DFT results

formula & system & method & remark & result \\
\hline
clean Ru(0001) & reaction Hf(OtBu)4 → Hf(OtBu)3* + OtBu* (Hf(OtBu)4 = tetrakis(tert-butoxo)hafnium) at a full inhibitor layer of butanal (bound by butanal → C4H7O* + ½ H2; 3.8 per nm²), 10 Pa gas pressure, 1.57 nm² cell & transition-state theory on optB88-vdW//r2SCAN+rVV10 & not checked against measurements; the inhibitors move aside, over an unknown barrier; with estimated vibrations & log10 of the rate constant from the adsorbed state in s⁻¹ at 250 °C -18.7 \\
one added water molecule (whole or as two hydroxyls) in amorphous In-Zn oxide (In:Zn = 1:1) & at a site beside a void where it rests at charge 0 as two hydroxyls, with O bonded to Zn at 1.91 Å, Zn at 2.03 Å, In at 2.34 Å, and O bonded to Zn at 1.97 Å, In at 2.23 Å, Zn at 2.29 Å, Fermi level at the conduction band minimum, against water vapour & r2SCAN & a learned potential made the glass; not checked against measurements, and a related check on crystals missed; without dispersion; one site in one model & formation energy in charge state 0 -1.19 eV \\
H-terminated Si(001)-(2×1) & band of the rock of SiH2 bonded to two Si (mixed with the rock of GeH2 bonded to two Si; one mode per cell) at the reacting site before the step H* + H* → H2(g) (with both atoms from the first of two neighbouring top atoms that aren't dimerised (SiH-H and GeH-H); each site atom also has an outer H), 2.4 nm² surface cell & r2SCAN+rVV10 & not checked against measurements; this method's intensities are noisy on Si and Ge, and weak ones by twofold or more; less sure, as it couples to atoms that were held & per-cell infrared absorption intensity for light polarized normal to the surface 0.1 km/mol \\
the gas-phase dissociative electron attachment e⁻ + GaHEt2 → GaHEt⁻ + C2H5 & - & B2GP-PLYP-D3(BJ)//ωB97X-D3(BJ) & not checked against measurements & 0 K thermochemical threshold energy 1.95 eV \\
3C-SiC & C vacancy, 3C polytype, charge +1, spin 1/2, about Cs symmetry, nucleus: C with 4 Si at 1.86 to 1.90 Å, 3.57 Å from the atom with the most spin, mean of 4 alike & r2SCAN on HSE06 geometries & - & integrated spin magnetization in the atom's Voronoi volume 0.029 electrons \\
a-Si₃N₄ with 4.3 NH₂/nm² and 4.3 NH/nm² & reaction N-H* + LaCp3 → N-La(C5H5)2* + CpH (LaCp3 = tris(cyclopentadienyl)lanthanum), surface cell area 1.16 nm² & r2SCAN+rVV10 & this method missed its lab check on barriers; crowded by its periodic images; its edge-sharing tetrahedra may be unusually reactive; one patch of a glass that a learned potential made; the slab has a lower form & activation barrier relative to the adsorbed state 1.04 eV; transition-state energy relative to the separated reactants -0.51 eV \\
monoclinic (P21/c) Hf0.5Zr0.5O2 with Ca on 3.12% of the cation sites and compensating vacancies on 1.56% of the O sites & clamped to the polar phase's (001) plane at +3% biaxial strain, in its own lowest orientation, one quasi-random Zr16Hf15CaO63 cell & PBEsol & not checked against measurements & average clamped static dielectric constant 19.7; static out-of-plane κ at fixed strain, long and twofold axes in the film plane 21.5; average high-frequency dielectric constant ε∞ 5.04; smallest principal static relative permittivity, strain-clamped 16.8; ε2^S (static, ε1^S ≤ ε2^S ≤ ε3^S, principal values) 20.6; largest eigenvalue of the static dielectric tensor at fixed strain 21.6 \\
hydroxylated monoclinic HfO₂(1̄11) surface (2.3 terminal OH/nm², 2.3 bridging OH/nm²) & surface Hf atom (bonded to 6 O, and to F of the adsorbate; 1.6 Å below the adsorbate-free surface's top heavy atom; one of 2 alike) beside intact adsorbed WF6, 0.76 nm⁻² coverage & r2SCAN ΔSCF on r2SCAN+rVV10 geometries & its lab check passed, but had no case like this; its calibration, in a metal, may not carry over; less sure for a transition metal in a compound & Hf 4f7/2 core-level binding energy (CLBE, from the surface's pre-adsorption vacuum level, aligned to one measured peak) 21.63 eV \\
isolated neutral H–La atom pair & lowest unrestricted SCF solution located & scalar-relativistic r2SCAN & - & difference between the numbers of majority- and minority-spin electrons at 0.45 Å 0.00; difference between the numbers of majority- and minority-spin electrons at 0.7 Å 0.00; difference between the numbers of majority- and minority-spin electrons at 0.8 Å 0.00; difference between the numbers of majority- and minority-spin electrons at 0.9 Å 0.00; difference between the numbers of majority- and minority-spin electrons at 1 Å 0.00; difference between the numbers of majority- and minority-spin electrons at 1.1 Å 0.00 \\
gas-phase dissociative ionization e⁻ + GaHMe → GaH + CH3⁺ + 2 e⁻ & - & r2SCAN-D4//ωB97X-D3(BJ) & not checked against measurements & 0 K thermochemical threshold energy 11.66 eV \\
CCHCHCC* dissociation into CHCHC* and C2* on Mo(321) & - & harmonic transition-state theory on RPBE//rev-vdW-DF2 & - & log10 kf(200 °C) in s⁻¹ 2.5; log10 kf(300 °C) in s⁻¹ 4.4; log10 kf(400 °C) in s⁻¹ 5.7; log10 of the backward rate constant in site⁻¹ s⁻¹ at 300 °C and unit coverages 0.4 \\
InGaZnO₄ (amorphous) & Ga atom (bonded to 4 O; 3.60 Å from the defect) at interstitial H (charge +1; as a hydroxyl; nearest metals Zn at 2.2 Å, In at 2.5 Å, In at 2.6 Å, Ga at 2.6 Å and In at 2.7 Å) & HSE06 on r2SCAN geometries & such values missed their lab check; a learned potential made the glass & gallium-71 quadrupolar coupling C_Q -8.9 MHz \\
F-decorated O vacancy near the interface of amorphous HfO₂ on amorphous In₃GaZn₂O₈ & 2.0 Å from interface 1 on the amorphous HfO₂ side & HSE06 & one site in one model; a lower structure may be missing; not checked against measurements & binding energy (positive if bound) relative to interstitial F 5.7 Å into the amorphous HfO₂, Fermi level at the VBM of amorphous In₃GaZn₂O₈ -0.97 eV; Eb (positive if bound) vs. interstitial F 5.7 Å into amorphous HfO₂, EF at mid-gap of amorphous In₃GaZn₂O₈ 0.23 eV; energy to release F to an interstitial site 5.7 Å into amorphous HfO₂, Fermi level at the CBM of amorphous In₃GaZn₂O₈ 0.23 eV \\
exchange reaction RhCl(CO)₂(g) + Zn(C₂H₅)₂(g) → Rh(C₂H₅)(CO)₂(g) + Zn(C₂H₅)Cl(g) & - & r2SCAN-D4 on a saddle from the learned potential OrbMol-v2 & not checked against measurements; DFT didn't confirm this saddle & electronic energy of the transition state for step 2 of 2 on the singlet pathway relative to the separated reactants -167.0 kJ mol⁻¹ \\
exchange reaction Al(CH₃)₂Cl(g) + AlI₃(g) → Al(CH₃)ClI(g) + Al(CH₃)I₂(g) & - & PW6B95-D3(BJ)//ωB97X-D3(BJ) & not checked against measurements & heat of reaction ΔH at 298 K -10.6 kJ mol⁻¹ \\
aqueous cleavage of the Ge-Ge bond of GeH3-GeH3 (a cluster model of germanium) by HF2⁻ & explicit solvation by 3 extra waters, 1 molar etchant, direct channel, not via an adduct & r2SCAN-D4/SMD//B3LYP-D4 & this method missed its lab check; no saddle was found, so a constrained structure stands in for it & ΔG(TS1) vs. separated reactants (Ge-F forms, Ge-Ge breaks, 25 °C) 148.4 kJ mol⁻¹ \\